DFT (r2SCAN) run on Th₃O₅Br₂ (C2/m, no. 12) finished: cell volume per atom = 22 Å³/atom